Simulation summary

| Crystal | Space group | Case | Method | N(E) within ~0.2 eV of EF [states/eV per atom] | Total energy per atom referenced to zero strain [meV per atom] | σ_uniaxial (tensile > 0) [GPa] |
|---|---|---|---|---|---|---|
| SnGe6C | P3m1 | +2.25% uniaxial strain along [0001], other dimensions held | DFT-r2SCAN | 0.170 | 6.106 | 3.895 |